First-principles data

Formula & Functional & two-signed thermopower at 300 K [μV/K] \\
\hline
tsumoite (bismuth monotelluride) & Boltzmann transport in two models of scattering (r2SCAN's bands fitted to HSE06's, with spin-orbit coupling) & 18 \\